BEEF-vdW on rescaled rev-vdW-DF2 geometries run on subsurface F interstitial in IrAl(110) (Al/Ir termination), fluorine overlayer of 9.8 atoms/nm² (5 per cell), most loosely bound atom at its most stable interstitial site 2.15–4.3 Å deep, others left adsorbed (remark: the same calculation in rev-vdW-DF2 missed its lab check on pure metals; the layer reconstructs the surface, and other reconstructions may be lower; a whole plane shifted sideways, so it may depend on the slab's size; metastable, as a structure with a displaced host atom lies over 1 eV lower) finished: energy relative to adsorbed F = 4.83 eV
r2SCAN+rVV10 on rescaled rev-vdW-DF2 geometries run on subsurface F interstitial in NiAl(110) (Al/Ni termination), F in its lowest-energy position at 2.15–4.3 Å depth, 1.4 atoms nm⁻² (remark: the same calculation in rev-vdW-DF2 missed its lab check on pure metals; reference state: has an imaginary mode, so a lower structure may lie near) finished: energy relative to adsorbed F = 3.65 eV
BEEF-vdW on rescaled rev-vdW-DF2 geometries run on subsurface F interstitial in Al₃Sc(111) (Al/Sc termination), 4.6 F/nm² adlayer (4 per cell), weakest-bound atom placed in its most stable position at most 2.15 Å beneath the surface, all others adsorbed (remark: the same calculation in rev-vdW-DF2 missed its lab check on pure metals; metastable, as a structure with another adatom moved lies lower) finished: energy relative to adsorbed F = 1.40 eV